Formula & Symmetry & System & Functional & Remark & Substitution energy [eV] \\
\hline
CaLaAuSn & F-43m, no. 216 & lead dopant on a tin site, 1 in every 8 substituted & DFT (LDA) & doubtful: it includes the strain energy of another functional's geometry & 0.29 \\